Simulation summary

Hf3CoGe2 (100) in Pnma, #62, 15.8 Å film / r2SCAN meta-GGA / work function: 4.23 eV
Pt2CuIn4 (10-11) in R-3m, #166, 11.0 Å film / BEEF-vdW / work function: 4.17 eV
Ti4CrGe3 (101) in I4/mcm, #140, 4.4 Å film / HSE12s / work function: 3.89 eV
Nb6Ni7 (10-11) in R-3m, #166, 8.2 Å film / DFT (PBEsol) / work function: 4.24 eV
IrNiCu2 (110) in P4mm, #99, 3.7 Å film / MGGAC / work function: 4.97 eV
Ti2NbPd8 (100) in C2/m, #12, 13.2 Å film / DFT (PBEsol) / work function: 3.71 eV
Mg6InBi5 (010) in P-1, #2, 19.6 Å film / DFT (PBEsol) / work function: 4.00 eV
Y2Ni2Sn, (010) slab, about 11 Å thick / HSE06 hybrid DFT / work function: 3.72 eV
BaPd8P2 (001) in C2/m, #12, 7.5 Å film / DFT (PBEsol) / work function: 4.87 eV
Sc4Rh5In (101) in P4/mmm, #123, 12.6 Å film / vdW-DF2 / work function: 3.13 eV
BaRh2B2 (101) in I4/mmm, #139, 11.0 Å film / r²SCAN+SOC / work function: 3.82 eV
Sr2Pd4As3 (100) in I-4m2, #119, 8.5 Å film / DFT-LDA / work function: 4.14 eV
Fe10Si (100) in C2/m, #12, 14.9 Å film / DFT (PBEsol) / work function: 4.14 eV
V2FePt3, (010) slab, about 11 Å thick ({110} on the underlying tetragonal axes), with Ni for the outermost Pt / DFT (PBEsol) (remark: doubtful) / work function: 4.21 eV
Hf2In5 (100) in P4/mbm, #127, 5.1 Å film / r²SCAN+SOC / work function: 4.27 eV
Ta2W2MoS10 in Cm, #8, nanosheet, 2 layers / r²SCAN+D3(BJ) (remark: doubtful) / work function: 5.73 eV
L12 Ni3Ge in Pm-3m, (111) surface, 10.2 Å film / DFT (PBEsol) / work function: 4.98 eV
La2Pt2Au (100) in P4/mbm, #127, 11.5 Å film / DFT (PBEsol) / work function: 3.18 eV
MgY2Se3, (001) slab, about 9 Å thick (on the ordered crystal's own axes), with Lu for the outermost Y / PBEsol+U / work function: 2.49 eV
SrLaZn2Si2 (11-20) in P-3m1, #164, 10.5 Å film / TASK / work function: 2.98 eV
Zr4AuAs in P4/mcc, (101) surface, 6.3 Å film / r²SCAN+SOC / work function: 3.56 eV
PdCuAl2 (110) in Fm-3m, #225, 10.6 Å film / r2SCAN meta-GGA / work function: 4.76 eV
SrFeRhAs2 (100) in I-4m2, #119, 4.0 Å film / DFT (PBEsol) / work function: 4.57 eV
Co7Pt6 (10-11) in R-3m, #166, 8.1 Å film / r2SCAN meta-GGA / work function: 4.88 eV